DFT results

compound, space group, method, result
Ti2Mo2C3, C2/m, r2SCAN, mean Ti Bader volume 9.9 Å3; mean Mo Bader volume 13.7 Å3; mean C Bader volume 11.0 Å3
NbRhIn, Immm, r2SCAN, indium 5p occupation number per atom 2.2; band center ε_5p − EF of occupied In states -3.37 eV